- MgZn3I8 (space group P-3m1): rev-vdW-DF2 electron effective mass 0.50 m₀
- CsRbNi2Cl6 (space group #187): PBEsol (remark: doubtful) electron effective mass 2.67 m₀
- Y2Sc2AlInN6 (space group #10): LDA electron effective mass 0.34 m₀
- SnGe2SiO8 (space group P2): LDA electron effective mass 0.21 m₀
- rhombohedral Bi2Se3 (space group R-3m), sheet, 2 layers: PBE electron effective mass 0.11 m₀
- α-dibismuth tritelluride: PBE+D3(BJ) (remark: doubtful: the gap is so narrow that the bands may be inverted) electron effective mass 0.08 m₀; vs observed: electron mass 0.58 m_e (tetradymite, density-of-states)
- Mo4Se3STe4, sheet: LDA electron effective mass 2.02 m₀
- Sc2TaNbO8 (space group Immm): LDA (remark: doubtful) electron effective mass 0.88 m₀
- Cd2Zn2Te3Se (space group R3m): PBEsol electron effective mass 0.06 m₀
- Si3GeSn2 (space group #44): r2SCAN electron effective mass 0.27 m₀
- MgZnSn2O6 (space group #146): PBEsol electron effective mass 0.24 m₀
- Sb2S3 (space group R-3m), sheet, 2 layers: PBE+D3(BJ) electron effective mass 0.15 m₀
- ScAl2In3N6 (space group #8): PBEsol electron effective mass 0.17 m₀
- PtSe2O5 (space group #15): PW91 electron effective mass 1.68 m₀
- 2H-WTe2 (space group P63/mmc), sheet, 2 layers: GLLB-SC electron effective mass 0.29 m₀
- Sc2InAl3Mg3O12 (space group #8): r2SCAN electron effective mass 0.43 m₀
- AlInGaB3N3P3 (space group P3): PBE electron effective mass 0.26 m₀
- half-Heusler ZrCoBi: PBEsol electron effective mass 1.61 m₀
- PtS2 (space group P-3m1), sheet, 2 layers: PBE+D3(BJ) electron effective mass 0.37 m₀
- WMo3S8 (space group Pmm2): r2SCAN (remark: doubtful) electron effective mass 0.72 m₀
- scandium orthoaluminate (ScAlO3) (space group #161): PBEsol (remark: doubtful) electron effective mass 2.73 m₀
- RbKSn2O3 (space group R-3m): PBE electron effective mass 0.32 m₀
- ZrSn2GeSi2N8 (space group #6): LDA electron effective mass 0.35 m₀
- Hf4Zr3TiS16 (space group P-3m1): r²SCAN+D3(BJ) electron effective mass 0.71 m₀